HSE12 run on hexagonal YZnGa (P63mc, No. 186), at 12 GPa finished: lowest zone-center optical phonon frequency (negative if imaginary) = 139.6 cm-1
r²SCAN run on CoSi (Pnma), +1% uniaxial strain along [010] finished: lowest zone-center optical phonon frequency (negative if imaginary) = 154.6 cm-1
GGA-PBEsol run on monoclinic Ag2Te2Se (C2/m, No. 12), sheared by +2.4% between the [100] and [010] axes finished: lowest zone-center optical phonon frequency (negative if imaginary) = 45.36 cm-1
PET-MAD-S 1.6 (machine-learned potential) run on rhombohedral CaSrSTe (R3m, No. 160) finished: lowest zone-center optical phonon frequency (negative if imaginary) = 106.5 cm-1
rev-vdW-DF2 run on LaPtI (P-3m1), +1.5% biaxial strain in the (0001) plane finished: lowest zone-center optical phonon frequency (negative if imaginary) = 43.13 cm-1
MACE-MPA-0 (machine-learned potential) run on tetragonal Ti3Ag (P4/mmm, No. 123) finished: lowest zone-center optical phonon frequency (negative if imaginary) = 100.0 cm-1
PET-OMat-S+D3(BJ) (machine-learned potential) run on beta-InSe finished: lowest zone-center optical phonon frequency (negative if imaginary) = 17.51 cm-1
PET-MAD-S 1.6 (machine-learned potential) run on tetragonal CaCo2Si2 (I4/mmm, No. 139) finished: lowest zone-center optical phonon frequency (negative if imaginary) = 212.8 cm-1
GGA-PBEsol run on CdAs2 (I4122), +1.6% uniaxial strain along [001] finished: lowest zone-center optical phonon frequency (negative if imaginary) = 48.19 cm-1
GGA-PBEsol run on tetragonal LiNiBr4 (I-4, No. 82) (remark: not the ground state) finished: lowest zone-center optical phonon frequency (negative if imaginary) = 31.06 cm-1
r²SCAN run on ScAgSSe (Cm), -1% biaxial strain in the (010) plane finished: lowest zone-center optical phonon frequency (negative if imaginary) = 52.92 cm-1
r2SCAN+D3(BJ)-ATM run on NaBa2AgBr6 (R3) finished: lowest zone-center optical phonon frequency (negative if imaginary) = 44.09 cm-1, mean high-frequency relative permittivity = 3.187, zero-frequency electronic refractive index (directional average) = 1.785, Δn (n_e − n_o) = -0.027
HSE run on La3In2 (Immm), -2.4% biaxial strain in the (010) plane finished: lowest zone-center optical phonon frequency (negative if imaginary) = -25.11 cm-1
rev-vdW-DF2 run on LiInSeS (I212121) finished: lowest zone-center optical phonon frequency (negative if imaginary) = 71.11 cm-1
GGA-PBEsol run on KRbHgTe (F-43m) finished: lowest zone-center optical phonon frequency (negative if imaginary) = 36.25 cm-1, mean high-frequency relative permittivity = 6.753, onset energy of strong light absorption (abs. coeff. 10/μm) = 2.101 eV, reflectance at 589 nm = 39.34 %, refractive index at 589 nm = 4.308, extinction coefficient κ (λ = 589 nm) = 0.483
GGA-PBEsol run on hexagonal HfZr3Nb2N6 (P-6m2, No. 187) finished: lowest zone-center optical phonon frequency (negative if imaginary) = 71.34 cm-1, 300 K lattice-scattering resistivity in the basal plane = 60.86 micro-ohm cm, ρ_ph(300 K) along c = 21.20 micro-ohm cm, e-ph coupling constant = 0.425, electron MFP at 300 K = 4.502 nm